DFT results

Crystal & Space group & System & Method & Remark & Result \\
\hline
Sb2AsS2 & C2/m & at 1 GPa & r²SCAN+D3(BJ) & - & frequency of the lowest Γ-point optical mode (negative values denote imaginary frequencies) 31.08 cm^-1 \\
MgPbSn$_{4}$Se$_{5}$S & Pm & - & MACE-MPA-0 (machine-learned potential) & doubtful: the cell and its end members may not have kept one structure & MgPbSn$_{4}$Se$_{6}$–MgPbSn$_{4}$S$_{6}$ mixing energy (P2/m endmembers as reference) -4.186 meV/atom \\